[r2SCAN] TaCo2Al in Fm-3m, Sb substituting for Co, 1 in 16: a = 5.994 Å, average bond length at the dopant site (8 nearest neighbors) = 2.738 Å, per-atom volume change ΔV/V0 = 3.688 %
[HSE06] Pt4CuAl3 in Fmmm, (100) facet, film 9.9 angstroms in thickness (remark: doubtful): mean density of states in a window of roughly ±0.2 eV centred on EF = 0.311 states/eV per atom
[HSE06] 2H delafossite CuAlO2, Na(Cu), 25% Na-doped: calculated max. energy gap near EF = 3.604 eV, calculated highest occupied to lowest unoccupied eigenvalue gap = 3.604 eV
[rVV10] As2O3 in C2, Pb(As), on 1 of 12 sublattice sites: calculated max. energy gap near EF = 3.108 eV, calculated highest occupied to lowest unoccupied eigenvalue gap = 0.000 eV; vs measured: undoped As2O3 (phase not stated): band gap = 4.0 eV
[PBEsol] Zn2NBr in Pna21, (100) facet, film 9.3 angstroms in thickness: conduction band minimum below the vacuum level = 4.1 eV
[HSE06] HfFePtAl in F-43m, (110) facet, film 6.6 angstroms in thickness (remark: doubtful: it includes the strain energy of another functional's geometry): surface energy per unit area = 1.4 J/m^2
[r2SCAN] Co2AlSi in P21: volumetric mass density = 6.404 g/cm³, average nearest-neighbor distance ⟨dNN⟩ = 2.298 Å, average distance from Si to its 13 nearest neighbors = 2.569 Å, average distance from Al to its 13 nearest neighbors = 2.574 Å
[PBEsol] Ni3PdTi4 in Cm (remark: doubtful: the cell and its end members may not have kept one structure): E_mix (ref. NiTi and PdTi, both P21/m) = 33.74 meV per atom
[r2SCAN] AgCuAl6 in Fm-3m, neutral Cu(Al), 32-atom host supercell, chemical potentials taken from the elemental phases: formation energy E_f = -0.4 eV
[HSE06] Y3Sc2GaN6 in Cm, neutral N vacancy (next to 1 Sc and 5 Y), 36-atom cell, from the pure elements (remark: doubtful: it includes the strain energy of another functional's geometry): formation energy E_f = 3.9 eV
[PBEsol] TaNbMnB4 in Imm2: formation energy per atom = -0.7 eV/atom
[LDA] RhCo3 in R-3m: mean density of states in a window of roughly ±0.4 eV centred on EF = 1.426 states/eV per atom, degree of spin polarisation around EF = -26.30 %, maximum local spin moment = 1.651 Bohr magnetons
[r2SCAN] Sn2SiGe2 in C2/m, (010) facet, film 3.8 angstroms in thickness: workfunction = 4.6 eV
[PBEsol] Ca2GdO3 in C2/m, Hf substituting for Ca, 1 in 8: energy of substitution = 1.4 eV
[r2SCAN] Ag4Si2Te5Se in Cm: E_mix (ref. Ag2SiTe3 and Ag2SiSe3, both Imm2) = 21.66 meV per atom
[PET-OMat-S (machine-learned potential)] AuSnBi in P3m1: VRH shear modulus G = 7.28 GPa, E_VRH = 20.66 GPa, c11 = 55.75 GPa, c12 = 33.28 GPa, c13 = 39.21 GPa, c33 = 47.03 GPa
[r2SCAN+SOC] Ti4AgIn3 in I4/mmm, neutral Vac(Ag), 32-atom host supercell, chemical potentials taken from the elemental phases (remark: doubtful: it includes the strain energy of another functional's geometry): formation energy E_f = 1.8 eV
[PET-OMat-S (machine-learned potential)] Sc2CrF8 in C2/m: min. optical phonon freq. at Γ (imag. as negative) = 86.74 cm^-1
[r2SCAN] CaLaNiCu in Amm2, (110) surface, 5.7 Å film: surface energy per unit area = 0.6 J/m^2
[rVV10] GeTe in R-3m, sheet, 1L: conduction band minimum below the vacuum level = 4.2 eV; vs measured: GeTe (R3m): electron affinity = 4.2 eV (2e+20 carriers per cm³, from Al-Al2O3-GeTe junction, tunnelling)
[PBEsol] Pt2PdNi3 in P3m1: volume = 13 Å³ per atom
[HSE06] Ti3Pt2PdZnIn2 in Amm2, neutral Zn(Ti) (site 2 of 2), cell size N_atoms = 27: mean density of states in a window of roughly ±0.4 eV centred on EF = 0.493 states/eV per atom
[PBEsol] Ba2HfTe4 in P21/m, vanadium replacing Hf, on 1 of 4 sublattice sites: total spin moment per cell = 1 Bohr magnetons, maximum local spin moment = 1.052 Bohr magnetons
[PBEsol+DMFT] Ti3Fe2Al in P4/mmm, neutral Ti(Al), cell size N_atoms = 24: maximum dynamically screened moment of a d shell in the paramagnetic state = 0.545 Bohr magnetons, max. d-shell μ_inst = 1.704 Bohr magnetons